Computed values

With B3LYP-D4/C-PCM with no outer waters, we obtain for the neutral complex [Ba(C2H6O7P2)(H2O)6] in water (distorted capped square antiprismatic, singlet, ligand bound by 1 alcohol OH and 2 phosphoryl O, protonated at coordinated alcohol O and phosphoryl O ×2; ligand, in any protonation state: 1-hydroxyethane-1,1-diphosphonate) a shortest bond length from Ba to the ligand's phosphoryl O of 2.737 Å, a longest bond length from Ba to the ligand's phosphoryl O of 2.904 Å, a bond length from Ba to the ligand's alcohol OH of 2.897 Å, a shortest Ba–O(water) distance of 2.809 Å and a longest Ba–OH2 bond length of 2.908 Å.